1. tetragonal HfRuSr2O6 (space group #87): LDA maximum local spin moment 1.334 μ_B
2. rhombohedral TiSi4C5 (space group #160), Sb-on-Si substitution (site 2 of 4), 1/16 substitution: PET-OMat-S (machine-learned potential) substitutional energy 2.79 eV
3. triclinic Nb3TaP4 (space group #1), neutral P-site vacancy (site 1 of 4), 24 atoms per supercell, pure elements as reference: MACE-MPA-0 (machine-learned potential) E_f 3.36 eV
4. Ga3NO3 (space group R-3m), neutral N vacancy, 28-atom cell: GGA-PBE mean radial displacement of the defect's first coordination shell (positive outward) -0.004 Å, maximum host-atom displacement 0.104 Å
5. cubic TlMg2Ba (space group #225), Sn-on-Tl substitution, 1/8 substitution: r²SCAN substitutional energy -0.26 eV
6. monoclinic Bi2Se3O10 (space group #15), neutral O-site vacancy (site 2 of 5), 30-atom simulation cell: GGA-PBE mean radial displacement of the defect's first coordination shell (positive outward) -0.261 Å, maximum host-atom displacement 0.446 Å
7. antifluorite Li2O, (110) face, d_slab = 11.5 Å: GGA-PBEsol (remark: doubtful: it includes the strain energy of another functional's geometry) E_surf 1.01 J m⁻²
8. orthorhombic K5Cl3Br2 (space group #71): GGA-PBEsol formation energy from the elements -1.94 eV/atom